At the Golden-rule ionisation rates on PBE orbitals with energies corrected to HSE06 level, hexagonal (2H) AlGaN2 of thickness 10 µm and dopant concentration 2.3·10¹⁶ cm⁻³ shows an E_th for impact ionization by holes of 5.57 eV.

According to Golden-rule ionisation rates on PBE orbitals with energies corrected to HSE06, a 10 µm 4H-GaN drift layer doped at 2×10¹⁵ cm⁻³ has an E_th for impact ionization by holes of 4.31 eV.

At the Golden-rule ionisation rates on PBE orbitals with energies corrected to HSE06 level, 20 µm of 3C-BN, doped to 4e15 cm⁻³ shows an E_th for impact ionization by holes of 7.93 eV.

According to Golden-rule ionisation rates on PBE orbitals with energies corrected to HSE06, 1 × 10¹⁶ cm⁻³ doped 4H-SiC with a thickness of 10 µm has an E_th for impact ionization by holes of 4.32 eV.